Simulation summary

Task: estimate the r²SCAN result for La2RhAg (R-3m).
Answer: permittivity at 633 nm (ε1) -3.5 and permittivity at 633 nm (ε2) 17

Q: What does r²SCAN give for WPt8Zn2 (C2/m)?
A: The unscreened plasma energy of free electrons is 2.78 eV, the least unscreened plasma energy over polarisations is 2.38 eV, the sunlight absorbed by an opaque piece is 35 %, the daylight through a 10 nm film is 11 %, the width of hyperbolic range is 0.00 eV and the mean interband ε2 from 800 to 2500 nm is 52.

Q: What does r²SCAN give for ScPt4Al3 (R-3m)?
A: The unscreened plasma energy of free electrons is 5.43 eV, the least unscreened plasma energy over polarisations is 4.71 eV, the lowest plasmon is 19.73 eV, the plasmonic quality −ε1/ε2 at 633 nm is 0.64, the sunlight absorbed by an opaque piece is 35 % and the daylight through a 10 nm film is 29 %.

Task: estimate the r²SCAN+rVV10 result for AgGaSnSe4 (I-4).
Answer: elastic constant (C11) 47.5 GPa, elastic constant (C12) 21.2 GPa, elastic constant (C13) 32.3 GPa, elastic constant (C33) 51.3 GPa, elastic constant (C44) 24.7 GPa and elastic constant (C66) 19.1 GPa

Task: estimate the r²SCAN result for CaNi2Si (Pmmn).
Answer: interband ε2 (0.5 eV) 7.2, interband ε2 (0.75 eV) 15, interband ε2 (1 eV) 20, interband ε2 (1.25 eV) 25, interband ε2 (1.5 eV) 20 and interband ε2 (2 eV) 16

Task: estimate the r²SCAN result for MnNi4Zn3 (R-3m).
Answer: bulk modulus 164 GPa

Task: estimate the r²SCAN result for Ag2ZnGaS4 (I-4).
Answer: states at the Fermi level 0.70 per eV per atom

Q: What does r²SCAN give for Ca2RhTaO6 (P21/c)?
A: The electron mass (at 7° from the normal to the ab plane) is 0.55 m_e, the electron mass (along b) is 0.80 m_e and the electron mass (at 7° from a) is 0.81 m_e.